Simulation summary

According to PET-OMat-S (machine-learned potential), tetragonal YPt₂Ga₂ (space group I4/mmm, #139) has an atomic volume of 18.4 A^3/atom.
According to PET-MAD-S 1.6 (machine-learned potential), monoclinic Pb₃Si₃N₈ (space group Pm, #6) has an atomic volume of 13.8 A^3/atom.